crystal & case & functional & remark & result \\
\hline
Hf(OiPr)4 adsorbed on hydroxylated α-Al2O3(0001), with 15.3 bridging OH per nm² & coverage 0.73 per nm², intact & ωB97M-V//r2SCAN+rVV10 & not checked against measurements; counts from the monomer, though the vapour can be largely dimers & electronic adsorption energy ΔE_ads, exothermic negative -2.34 eV \\
Si(100)(2×1) with 0.5 ML OH and 0.5 ML H paired on each dimer, with OH confined to one side of the row & O atom (in a molecule with no bond to the surface; bonded to H and C; accepting an H bond from O, donating an H bond to O) of intact adsorbed iPrOH, coverage 0.85 per nm² & PBEsol ΔSCF on r2SCAN+rVV10 geometries & not checked against measurements & core-level O 1s binding-energy shift (relative to O bonded to H and C in gaseous iPrOH) -1.53 eV \\
Te-substituted 3C-SiC (F-43m) at a doping level of 1.8×10²¹ atoms/cm³ (3.7% of Si lattice positions) & periodic array of neutral dopants, at the undoped r2SCAN lattice, site symmetry -43m, no spin-orbit coupling & TASK on r2SCAN geometries & the same calculation in HSE06 missed its lab check; another form is close in energy, and other methods may prefer it; the Fermi level is uncertain & ε_F − ε_v 2.887 eV \\
the gas-phase reaction SnMe(NMe2)3 → SnMe(NMe2)2 + NMe2 & - & ωB97M-V//PBE0-D3(BJ) & not checked against measurements & reaction enthalpy for bond cleavage at 298 K 249.9 kJ/mol; ΔG_r at 298 K and 1 bar 191 kJ/mol; ΔG_r at 500 K and 1 bar 149 kJ/mol; ΔG_r at 700 K and 1 bar 107 kJ/mol \\
gas-phase reaction Ta(NtBu)(NEt2)3 → Ta(NtBu)H(NEt2)2 + EtN=CHMe & - & r2SCAN-D4//PBE0-D3(BJ) & not checked against measurements; the saddle lies below the separated products & single-step enthalpy barrier at 298 K 163.2 kJ/mol \\
Ge–H oxidation in Ge(SiH3)3–H (SiGe model cluster) by HO2⁻(aq) & 3 further explicit waters, etchant at 1 mol/L, one-step oxidation & ωB97M-V/SMD//B3LYP-D4 & this method missed its lab check; probably too high, as this functional overestimates saddles with a long O-O bond & electronic energy of the transition state relative to the separated reactants (Ge-O forms, H-O forms, Ge-H breaks and O-O breaks) 84.2 kJ/mol \\
the reaction Ta(CH3)2(NH)Cl2* → Ta(CH3)(NH)Cl2* + CH3* on N-terminated ε-TaN(10-11) & - & harmonic transition-state theory on optB88-vdW//rev-vdW-DF2 & the same calculation in rev-vdW-DF2 missed its lab check on barriers; a reactant or product has no intact minimum & log10 of the reverse rate constant in s⁻¹ at 300 °C, per site at unit coverages -4.7 \\
gas-phase dissociative electron attachment e⁻ + Ir(MeCp)(C2H4) → Ir(C2H4) + MeCp⁻ & - & r2SCAN-D4//ωB97X-D3(BJ) & not checked against measurements & thermodynamic threshold (T = 0 K) 2.35 eV \\
organosilicate glass (SiCOH) with one methyl group to three Si (modelled as Si30C10O55H30) & reaction Si-O + HF → Si-F + H-O of one molecule with one Si-O bond, at one 1.62 Å bond picked as typical, with the attacked Si bonded to 4 O, and the leaving O to 2 Si at an angle of 132° to the bond & r2SCAN+rVV10 & not checked against measurements; the glass is a bond-switching model & ΔE(free molecule + empty glass → pre-reaction complex) -0.47 eV \\
In-Ga-Zn oxide (amorphous, 2:2:1 metal atomic ratio) & O atom (bonded to 2 In and 2 Ga at 2.09 to 2.25 Å), defect-free, quenched sample 7 & LAK on r2SCAN geometries & such values missed their lab check; a learned potential made the glass & NQCC C_Q for ¹⁷O 2.85 MHz \\
the aqueous equilibrium [Sn(H2O)5]²⁺ + C2H7NO ⇌ [Sn(C2H8NO)(OH)(H2O)2]²⁺ + 2 H2O & ligand, in any protonation state: ethanolamine & ωB97M-V/SMD//B3LYP-D4 with 12 explicit outer waters & this method missed its lab check; the method's mean absolute error on like measurements is 1.8 log units & log K for binding at 25 °C 6.4; standard molar Gibbs energy of reaction at 25 °C -36.4 kJ/mol \\
GeO2 glass & reaction Ge-O + HF → Ge-F + H-O of one molecule with one Ge-O bond, at one 1.75 Å bond picked as typical, with the attacked Ge bonded to 4 O, and the leaving O to 2 Ge at an angle of 132° to the bond & PBE0-D3(BJ) on r2SCAN+rVV10 geometries & barely checked against measurements; a learned potential made the glass; other bonds change too; probably about 0.2 eV too low, to judge by coupled cluster on molecules; the attacked bond doesn't fully break & relative TS energy ΔE_TS (w.r.t. the gas-phase reactant and guest-free glass) 0.68 eV; barrier to reaction from the molecule's energetically most favourable state beside the bond 1.01 eV \\